Simulation summary

With r2SCAN+U, we obtain for MnFe2O4 (space group Ima2) an E$_f$ of -1.80 eV per atom. When MnFe2O4 (spinel, Fd-3m) is measured, the formation enthalpy is -293.5 kcal/mol (298 K, galvanic cell EMF). With DD-r2SCANH with spin-orbit coupling, we obtain for Na$_4$Cu$_6$O$_5$ (space group P-62c) a DD-r2SCANH minimum direct gap minus fundamental gap of 0.09 eV.